At the HSE06 level, ordered CeZnAl2Si0.5Ge0.5 (space group #38) shows a net magnetic moment μ of 0.2 μ_B/atom.

At the HSE06 level, MoNbNiTa (space group #216) (lattice parameters set to TaNbMoRh values) shows a net magnetic moment μ of 0.5 μ_B/atom.